Computed values

DFT (r2SCAN) predicts that cubic MgMnNi4 (#216) has a mean atomic volume of 12 Å^3/atom.
DFT (r2SCAN) gives monoclinic NbO5V (#9) a mean atomic volume of 11 Å^3/atom.
r²SCAN+rVV10 gives orthorhombic N2O6Sn (#29) a mean atomic volume of 12 Å^3/atom.
DFT (r2SCAN) gives orthorhombic HgNaTi (#59) a mean atomic volume of 22 Å^3/atom.